DFT results

The point defect Hf$_{\mathrm{Ti}}$ (site 1 of 3) in Ti$_{5}$Ga$_{2}$N$_{3}$ (R$\bar{3}$m) (6.67% Hf doping) was studied in HSE06, where its density of electronic states g(E) within roughly 0.4 eV on either side of the Fermi level equals 0.346 states/eV per atom.